DFT results

| Formula | Space group | Functional | Remark | Result |
|---|---|---|---|---|
| Pb2SiO4 | No. 139 | vdW-DF3-opt2 | doubtful: the cell is unstable against strain in DFT | elastic modulus C11 185.1 GPa; elastic modulus C12 102.9 GPa; elastic modulus C13 62.90 GPa; elastic modulus C33 112.9 GPa; elastic modulus C44 -3.83 GPa |
| intermetallic WAu3 | No. 47 | SG4 | - | formation energy 0.31 eV atom⁻¹ |
| CNb2 | No. 164 | PET-MAD-S 1.6 (machine-learned potential) | - | cell volume per atom 14.2 Å³/atom |
| Al2S2Te | No. 109 | HSE | - | calculated smallest direct gap 3.727 eV; directional harmonic mean hole mass ⟨1/mh*⟩⁻¹ 1.727 m_0 |